DFT results

When SnGeS4 (P2/m) is calculated with PBE+D3 (remark: doubtful), the CBM effective mass is 0.51 mₑ.

We ran LDA on a nanosheet of MoSTe (R3m) (1 layer) and found that its CBM effective mass is 0.66 mₑ.